Relaxed structures from a DFT study of interstitial Mn at the Lomer edge dislocation in Si (Fd-3m)

They can include metastable forms and reference structures, such as a clean host or a free molecule. Learned potentials proposed many of the starting structures, and made any amorphous part.

The defect in the dipole's cell (MnSi560, charge -1, net moment 4 μB), relaxed in r2SCAN:
561
Lattice="19.118 -19.3038 -1.9265 19.1181 19.3038 1.9234 0 0 15.3992" pbc="T T T"
Si 19.193 -17.248 -0.002
Si 21.213 -15.868 -0.003
Si 17.382 -15.842 -0.003
Si 15.893 -11.679 -0.002
Si 19.628 -11.741 -0.003
Si 23.472 -11.737 -0.003
Si 12.121 -11.556 -0.001
Si 25.453 -10.373 -0.003
Si 10.191 -10.289 -0.001
Si 14.047 -10.293 -0.001
Si 17.784 -10.319 -0.002
Si 21.554 -10.35 -0.004
Si 8.276 -6.468 -0.001
Si 12.121 -6.467 -0.002
Si 15.834 -6.306 -0.001
Si 19.538 -6.197 -0.005
Si 23.401 -6.174 -0.005
Si 27.353 -6.047 -0.006
Si 31.275 -6.045 -0.006
Si 10.198 -5.235 -0.001
Si 6.492 -5.019 -0.001
Si 13.905 -5.018 -0.001
Si 17.589 -4.813 -0.003
Si 21.403 -4.809 -0.006
Si 25.295 -4.751 -0.006
Si 33.332 -4.74 -0.003
Si 29.317 -4.588 -0.009
Si 9.011 -1.242 -0.001
Si 11.394 -1.24 0
Si 5.413 -0.764 0
Si 14.991 -0.762 -0.002
Si 1.539 -0.707 0
Si 18.857 -0.709 -0.001
Si 22.721 -0.672 -0.001
Si 35.899 -0.665 -0.003
Si 26.649 -0.569 0
Si 31.956 -0.546 -0.003
Si 18.844 -18.592 1.923
Si 17.575 -14.486 1.923
Si 21.394 -14.497 1.922
Si 19.529 -13.109 1.922
Si 23.397 -13.139 1.922
Si 15.822 -12.992 1.923
Si 10.196 -9.006 1.923
Si 14.052 -9.008 1.923
Si 17.787 -8.982 1.923
Si 21.556 -8.959 1.921
Si 25.452 -8.938 1.921
Si 29.313 -8.931 1.922
Si 8.262 -7.744 1.924
Si 12.129 -7.743 1.923
Si 15.897 -7.62 1.923
Si 19.634 -7.563 1.921
Si 23.475 -7.574 1.921
Si 27.38 -7.489 1.921
Si 10.201 -3.989 1.924
Si 6.588 -3.718 1.924
Si 13.816 -3.716 1.924
Si 17.402 -3.456 1.922
Si 21.221 -3.442 1.918
Si 25.172 -3.357 1.919
Si 33.459 -3.341 1.923
Si 29.32 -3.129 1.912
Si 8.511 -2.475 1.924
Si 11.891 -2.475 1.925
Si 4.988 -2.097 1.924
Si 15.417 -2.095 1.923
Si 19.214 -2.051 1.924
Si 23.073 -2.041 1.91
Si 35.564 -2.019 1.922
Si 27.082 -1.926 1.912
Si 31.561 -1.898 1.919
Si 7.944 1.896 1.924
Si 12.456 1.897 1.924
Si 3.938 2.022 1.924
Si 16.453 2.029 1.924
Si 20.308 2.067 1.919
Si 24.056 2.102 1.932
Si 34.509 2.102 1.92
Si 27.609 2.454 1.907
Si 30.989 2.491 1.908
Si 10.201 3.11 1.924
Si 6.046 3.341 1.923
Si 14.35 3.345 1.926
Si 18.294 3.445 1.923
Si 22.107 3.49 1.921
Si 32.915 3.731 1.917
Si 25.654 3.764 1.857
Si 29.282 3.991 1.925
Si 8.26 7.48 1.923
Si 12.13 7.482 1.924
Si 16.032 7.572 1.925
Si 19.867 7.573 1.922
Si 23.605 7.626 1.925
Si 27.374 7.753 1.926
Si 10.196 8.923 1.924
Si 14.056 8.934 1.924
Si 17.946 8.965 1.924
Si 21.716 8.989 1.922
Si 25.449 9.013 1.924
Si 23.681 12.999 1.922
Si 16.106 13.14 1.924
Si 19.973 13.113 1.924
Si 18.108 14.5 1.924
Si 21.927 14.49 1.923
Si 19.193 -17.248 3.848
Si 21.213 -15.868 3.847
Si 17.382 -15.842 3.847
Si 15.893 -11.679 3.848
Si 19.628 -11.741 3.847
Si 23.472 -11.736 3.846
Si 12.121 -11.556 3.849
Si 25.453 -10.373 3.846
Si 10.191 -10.288 3.847
Si 14.047 -10.293 3.848
Si 17.784 -10.319 3.848
Si 21.554 -10.349 3.846
Si 8.276 -6.468 3.849
Si 12.121 -6.468 3.849
Si 15.834 -6.306 3.848
Si 19.539 -6.196 3.846
Si 23.402 -6.174 3.845
Si 27.353 -6.045 3.846
Si 31.273 -6.041 3.847
Si 10.198 -5.235 3.849
Si 6.492 -5.019 3.849
Si 13.905 -5.018 3.849
Si 17.589 -4.814 3.847
Si 21.405 -4.809 3.846
Si 25.296 -4.75 3.846
Si 33.332 -4.74 3.847
Si 29.315 -4.581 3.847
Si 9.011 -1.241 3.848
Si 11.394 -1.239 3.849
Si 5.413 -0.764 3.849
Si 14.991 -0.761 3.848
Si 1.538 -0.707 3.849
Si 18.855 -0.706 3.847
Si 22.663 -0.718 3.845
Si 35.897 -0.665 3.846
Si 26.677 -0.623 3.847
Si 31.955 -0.55 3.847
Si 7.55 0.545 3.849
Si 12.854 0.549 3.849
Si 3.603 0.668 3.849
Si 16.795 0.679 3.849
Si 20.655 0.731 3.848
Si 34.088 0.769 3.846
Si 30.536 1.27 3.845
Mn 25.953 2.398 3.84
Si 10.197 4.572 3.849
Si 6.173 4.739 3.848
Si 18.103 4.811 3.85
Si 21.897 4.83 3.849
Si 25.59 5.036 3.843
Si 33.01 5.026 3.847
Si 29.301 5.239 3.847
Si 8.236 6.034 3.849
Si 12.158 6.037 3.85
Si 19.958 6.21 3.849
Si 23.656 6.309 3.849
Si 27.382 6.472 3.847
Si 31.225 6.471 3.847
Si 21.72 10.325 3.847
Si 25.454 10.299 3.848
Si 14.055 10.369 3.849
Si 17.949 10.353 3.849
Si 16.031 11.738 3.849
Si 19.874 11.745 3.848
Si 23.61 11.686 3.847
Si 12.131 11.817 3.849
Si 22.118 15.847 3.848
Si 18.289 15.871 3.849
Si 20.307 17.252 3.848
Si 24.495 0.64 3.851
Si 28.167 1.161 3.853
Si 14.218 4.742 3.85
Si 16.107 6.172 3.85
Si 18.846 -18.593 5.773
Si 17.577 -14.486 5.773
Si 21.395 -14.497 5.772
Si 19.531 -13.109 5.772
Si 23.398 -13.138 5.771
Si 15.826 -12.99 5.775
Si 10.194 -9.008 5.773
Si 14.051 -9.008 5.773
Si 17.786 -8.983 5.773
Si 21.556 -8.959 5.771
Si 25.452 -8.939 5.771
Si 29.313 -8.931 5.772
Si 8.262 -7.744 5.774
Si 12.128 -7.744 5.773
Si 15.897 -7.621 5.773
Si 19.634 -7.564 5.771
Si 23.475 -7.574 5.771
Si 27.38 -7.489 5.772
Si 10.201 -3.989 5.774
Si 6.588 -3.717 5.773
Si 13.816 -3.715 5.773
Si 17.403 -3.456 5.771
Si 21.222 -3.441 5.772
Si 25.172 -3.357 5.772
Si 33.459 -3.341 5.772
Si 29.32 -3.129 5.782
Si 8.512 -2.475 5.773
Si 11.891 -2.474 5.774
Si 4.988 -2.097 5.774
Si 15.418 -2.095 5.772
Si 19.214 -2.051 5.772
Si 23.074 -2.039 5.782
Si 35.564 -2.019 5.771
Si 27.082 -1.926 5.782
Si 31.561 -1.898 5.774
Si 7.944 1.895 5.774
Si 12.455 1.897 5.774
Si 3.938 2.022 5.774
Si 16.452 2.029 5.775
Si 20.307 2.067 5.777
Si 24.049 2.097 5.769
Si 34.51 2.102 5.772
Si 27.615 2.451 5.792
Si 30.988 2.491 5.784
Si 10.201 3.11 5.774
Si 6.046 3.341 5.773
Si 14.35 3.345 5.776
Si 18.292 3.445 5.776
Si 22.105 3.49 5.778
Si 32.915 3.73 5.776
Si 25.654 3.753 5.83
Si 29.284 3.992 5.768
Si 8.26 7.48 5.773
Si 12.13 7.482 5.774
Si 16.032 7.573 5.775
Si 19.868 7.573 5.776
Si 23.604 7.627 5.771
Si 27.375 7.753 5.769
Si 10.196 8.924 5.774
Si 14.055 8.935 5.775
Si 17.947 8.965 5.776
Si 21.715 8.99 5.773
Si 25.449 9.013 5.772
Si 23.681 12.998 5.773
Si 16.106 13.139 5.774
Si 19.973 13.112 5.773
Si 18.108 14.5 5.773
Si 21.927 14.49 5.773
Si 19.196 -17.249 7.698
Si 21.215 -15.868 7.697
Si 17.386 -15.842 7.697
Si 15.894 -11.678 7.7
Si 19.629 -11.741 7.697
Si 23.472 -11.736 7.696
Si 12.122 -11.557 7.699
Si 25.453 -10.373 7.697
Si 10.194 -10.287 7.7
Si 14.048 -10.294 7.698
Si 17.785 -10.318 7.698
Si 21.554 -10.349 7.696
Si 8.276 -6.468 7.698
Si 12.121 -6.466 7.697
Si 15.834 -6.306 7.698
Si 19.539 -6.196 7.696
Si 23.401 -6.174 7.696
Si 27.353 -6.047 7.698
Si 31.275 -6.045 7.701
Si 10.198 -5.235 7.699
Si 6.492 -5.019 7.698
Si 13.906 -5.018 7.698
Si 17.589 -4.813 7.696
Si 21.403 -4.808 7.698
Si 25.295 -4.751 7.698
Si 33.331 -4.739 7.697
Si 29.317 -4.589 7.703
Si 9.011 -1.242 7.698
Si 11.394 -1.24 7.699
Si 5.413 -0.764 7.699
Si 14.991 -0.762 7.697
Si 1.539 -0.708 7.699
Si 18.857 -0.709 7.696
Si 22.721 -0.674 7.694
Si 35.899 -0.665 7.696
Si 26.649 -0.57 7.695
Si 31.957 -0.546 7.697
Si 7.55 0.545 7.699
Si 12.854 0.549 7.699
Si 3.604 0.668 7.699
Si 16.795 0.677 7.699
Si 20.664 0.716 7.696
Si 24.528 0.762 7.685
Si 34.09 0.767 7.696
Si 28.112 1.21 7.706
Si 30.493 1.238 7.698
Si 10.198 4.572 7.699
Si 6.173 4.739 7.698
Si 14.218 4.742 7.7
Si 18.105 4.812 7.701
Si 21.905 4.829 7.705
Si 33.016 5.029 7.7
Si 25.604 5.052 7.739
Si 29.306 5.235 7.698
Si 8.236 6.034 7.699
Si 12.159 6.037 7.7
Si 16.107 6.173 7.701
Si 19.961 6.21 7.704
Si 23.661 6.319 7.7
Si 27.397 6.486 7.698
Si 31.227 6.471 7.696
Si 21.719 10.326 7.698
Si 25.455 10.298 7.697
Si 14.054 10.369 7.7
Si 17.949 10.353 7.701
Si 16.031 11.738 7.7
Si 19.874 11.746 7.699
Si 23.611 11.685 7.697
Si 12.13 11.818 7.7
Si 22.118 15.847 7.698
Si 18.289 15.871 7.698
Si 20.307 17.253 7.697
Si 18.846 -18.593 9.623
Si 17.577 -14.486 9.622
Si 21.395 -14.497 9.622
Si 19.53 -13.109 9.622
Si 23.398 -13.139 9.621
Si 15.823 -12.994 9.623
Si 10.197 -9.003 9.623
Si 14.052 -9.008 9.623
Si 17.787 -8.981 9.623
Si 21.555 -8.959 9.621
Si 25.452 -8.939 9.621
Si 29.313 -8.932 9.623
Si 8.262 -7.742 9.624
Si 12.13 -7.741 9.623
Si 15.897 -7.62 9.623
Si 19.634 -7.563 9.622
Si 23.474 -7.575 9.621
Si 27.379 -7.49 9.623
Si 10.2 -3.989 9.624
Si 6.587 -3.717 9.623
Si 13.815 -3.716 9.623
Si 17.401 -3.457 9.621
Si 21.221 -3.436 9.62
Si 25.161 -3.352 9.621
Si 33.457 -3.34 9.622
Si 29.308 -3.119 9.622
Si 8.511 -2.475 9.623
Si 11.89 -2.475 9.624
Si 4.988 -2.097 9.624
Si 15.416 -2.096 9.622
Si 19.212 -2.052 9.622
Si 23.066 -2.027 9.62
Si 35.564 -2.019 9.621
Si 27.056 -1.907 9.624
Si 31.56 -1.896 9.622
Si 7.944 1.895 9.623
Si 12.455 1.896 9.624
Si 3.939 2.022 9.624
Si 16.449 2.027 9.624
Si 20.299 2.055 9.622
Si 24.088 2.09 9.616
Si 34.516 2.1 9.621
Si 27.616 2.466 9.622
Si 30.995 2.475 9.621
Si 10.201 3.11 9.624
Si 6.047 3.341 9.623
Si 14.348 3.345 9.625
Si 18.291 3.44 9.624
Si 22.107 3.462 9.622
Si 25.692 3.705 9.63
Si 32.918 3.722 9.621
Si 29.302 3.985 9.621
Si 8.26 7.48 9.623
Si 12.13 7.482 9.624
Si 16.032 7.573 9.626
Si 19.867 7.573 9.628
Si 23.606 7.63 9.626
Si 27.378 7.755 9.628
Si 10.196 8.923 9.624
Si 14.055 8.935 9.625
Si 17.946 8.965 9.627
Si 21.715 8.991 9.623
Si 25.451 9.014 9.623
Si 23.681 13 9.622
Si 16.105 13.141 9.624
Si 19.973 13.114 9.623
Si 18.108 14.501 9.623
Si 21.926 14.491 9.622
Si 19.196 -17.249 11.547
Si 21.215 -15.868 11.547
Si 17.386 -15.842 11.547
Si 15.894 -11.678 11.546
Si 19.629 -11.741 11.547
Si 23.472 -11.737 11.546
Si 12.122 -11.557 11.548
Si 25.453 -10.374 11.546
Si 10.194 -10.286 11.546
Si 14.048 -10.294 11.548
Si 17.784 -10.318 11.546
Si 21.554 -10.35 11.546
Si 8.276 -6.468 11.549
Si 12.121 -6.467 11.549
Si 15.834 -6.306 11.548
Si 19.539 -6.195 11.546
Si 23.399 -6.174 11.545
Si 27.35 -6.044 11.546
Si 31.271 -6.041 11.547
Si 10.198 -5.235 11.549
Si 6.492 -5.019 11.549
Si 13.905 -5.018 11.549
Si 17.589 -4.813 11.546
Si 21.403 -4.805 11.546
Si 25.291 -4.749 11.546
Si 33.33 -4.738 11.547
Si 29.311 -4.581 11.547
Si 9.011 -1.242 11.548
Si 11.394 -1.24 11.549
Si 5.413 -0.764 11.549
Si 14.99 -0.762 11.547
Si 1.539 -0.708 11.549
Si 18.853 -0.711 11.547
Si 22.718 -0.678 11.545
Si 35.9 -0.666 11.546
Si 26.654 -0.555 11.546
Si 31.957 -0.546 11.547
Si 7.55 0.545 11.549
Si 12.854 0.549 11.549
Si 3.604 0.668 11.549
Si 16.794 0.677 11.549
Si 20.659 0.714 11.548
Si 24.52 0.762 11.549
Si 34.091 0.766 11.546
Si 28.117 1.232 11.548
Si 30.499 1.242 11.546
Si 10.198 4.571 11.549
Si 6.173 4.739 11.548
Si 14.219 4.742 11.55
Si 18.106 4.809 11.549
Si 21.916 4.815 11.549
Si 25.597 5.024 11.543
Si 33.012 5.023 11.547
Si 29.305 5.233 11.546
Si 8.236 6.033 11.548
Si 12.159 6.036 11.549
Si 16.108 6.171 11.55
Si 19.967 6.201 11.549
Si 23.668 6.31 11.547
Si 27.385 6.469 11.547
Si 31.226 6.47 11.547
Si 21.72 10.328 11.547
Si 25.455 10.301 11.547
Si 17.947 10.357 11.549
Si 16.029 11.74 11.549
Si 19.873 11.747 11.548
Si 23.611 11.688 11.547
Si 22.117 15.847 11.548
Si 18.288 15.871 11.548
Si 20.307 17.253 11.547
Si 14.055 10.368 11.55
Si 12.132 11.815 11.551
Si 18.845 -18.593 13.472
Si 17.577 -14.486 13.472
Si 21.395 -14.497 13.472
Si 19.53 -13.109 13.471
Si 23.398 -13.139 13.471
Si 15.826 -12.99 13.471
Si 10.194 -9.008 13.473
Si 14.051 -9.008 13.473
Si 17.786 -8.983 13.472
Si 21.555 -8.959 13.47
Si 25.451 -8.939 13.47
Si 29.313 -8.932 13.471
Si 8.261 -7.744 13.474
Si 12.128 -7.744 13.473
Si 15.897 -7.62 13.473
Si 19.633 -7.564 13.47
Si 23.474 -7.575 13.47
Si 27.379 -7.49 13.47
Si 10.201 -3.989 13.474
Si 6.588 -3.717 13.474
Si 13.816 -3.715 13.474
Si 17.401 -3.457 13.472
Si 21.222 -3.435 13.471
Si 25.161 -3.352 13.469
Si 33.457 -3.34 13.472
Si 29.308 -3.119 13.471
Si 8.511 -2.474 13.473
Si 11.89 -2.475 13.474
Si 4.988 -2.097 13.474
Si 15.417 -2.095 13.473
Si 19.212 -2.052 13.473
Si 23.066 -2.025 13.473
Si 35.564 -2.019 13.471
Si 27.056 -1.906 13.47
Si 31.56 -1.896 13.471
Si 7.944 1.895 13.473
Si 12.455 1.896 13.474
Si 3.939 2.022 13.474
Si 16.449 2.027 13.474
Si 20.299 2.055 13.473
Si 24.086 2.09 13.482
Si 34.516 2.1 13.471
Si 27.617 2.466 13.474
Si 30.995 2.475 13.472
Si 10.201 3.11 13.474
Si 6.047 3.341 13.473
Si 14.349 3.345 13.475
Si 18.29 3.44 13.475
Si 22.107 3.463 13.476
Si 25.691 3.704 13.455
Si 32.917 3.721 13.472
Si 29.302 3.986 13.472
Si 8.26 7.479 13.473
Si 12.131 7.481 13.474
Si 16.033 7.572 13.474
Si 19.867 7.573 13.47
Si 23.605 7.631 13.468
Si 27.378 7.755 13.465
Si 10.197 8.922 13.474
Si 14.057 8.933 13.474
Si 17.946 8.965 13.472
Si 21.714 8.992 13.47
Si 25.451 9.014 13.471
Si 23.681 12.999 13.473
Si 16.105 13.141 13.474
Si 19.973 13.114 13.473
Si 18.107 14.501 13.473
Si 21.926 14.491 13.473
Si 25.604 5.054 15.343
Si 7.55 0.545 15.399
Si 12.854 0.549 15.399
Si 3.604 0.668 15.399
Si 16.795 0.678 15.399
Si 20.663 0.717 15.4
Si 24.529 0.764 15.414
Si 34.09 0.767 15.396
Si 28.11 1.212 15.391
Si 30.492 1.238 15.394
Si 10.198 4.572 15.399
Si 6.173 4.739 15.398
Si 14.219 4.742 15.4
Si 18.105 4.812 15.398
Si 21.905 4.829 15.393
Si 33.016 5.03 15.392
Si 29.305 5.234 15.395
Si 8.236 6.033 15.398
Si 12.159 6.036 15.399
Si 16.108 6.172 15.399
Si 19.962 6.211 15.394
Si 23.66 6.32 15.394
Si 27.397 6.487 15.395
Si 31.226 6.471 15.397
Si 21.719 10.326 15.397
Si 25.454 10.298 15.397
Si 14.055 10.367 15.397
Si 17.948 10.354 15.398
Si 16.031 11.738 15.398
Si 19.873 11.746 15.397
Si 23.61 11.685 15.397
Si 12.132 11.815 15.396
Si 22.117 15.847 15.398
Si 18.288 15.871 15.398
Si 20.307 17.253 15.397
